Calculated properties

| Compound | Case | Functional | Remark | Lowest principal elastic dipole moment at charge +3 and EF = Ev (positive sign: defect expands the lattice) [eV] | Intermediate principal double-force moment of the defect (elastic dipole, positive = expansive), charge +3, Fermi level at the top of the valence band [eV] | Largest elastic dipole eigenvalue at charge +3, Fermi energy at the valence-band maximum (positive if the lattice expands) [eV] |
|---|---|---|---|---|---|---|
| ferroelectric orthorhombic HfO2 | (N_O + Ti_Hf) complex, energetically preferred configuration in each charge state | HSE06 | not checked against measurements | -4.6 | 0.2 | 9.8 |